[r2SCAN+rVV10] antimony triiodide (R3c): net magnetization = 0.00 Bohr magnetons per atom
[r2SCAN+rVV10] Li2ZnO2 (P42/nmc): net magnetization = 0.00 Bohr magnetons per atom
[r²SCAN] Bi2ThO4Te (P4/mmm): net magnetization = 0.00 Bohr magnetons per atom
[r²SCAN] Rb₂CdSiO₄ (P2₁): net magnetization = 0.00 Bohr magnetons per atom
[r²SCAN] BaNiP (P6̄m2) (remark: the magnetic order is undecided): net magnetization = 0.00 Bohr magnetons per atom
[r²SCAN] LiCu3Te2 (I-42d): net magnetization = 0.00 Bohr magnetons per atom
[r2SCAN+rVV10] CsCuBr₂ (P4/nmm): net magnetization = 0.00 Bohr magnetons per atom
[r²SCAN] Na₂TlBO₃ (Pmmn): net magnetization = 0.00 Bohr magnetons per atom
[r²SCAN] Th₄MoReC₄ (Cm): net magnetization = 0.00 Bohr magnetons per atom
[HSE06+D3] InSeCl (Pmmn): net magnetization = 0.00 Bohr magnetons per atom
[r²SCAN] Mo₂RuB₂ (Immm): net magnetization = 0.00 Bohr magnetons per atom
[BEEF-vdW] CsCl-type YbCd: net magnetization = 0.00 Bohr magnetons per atom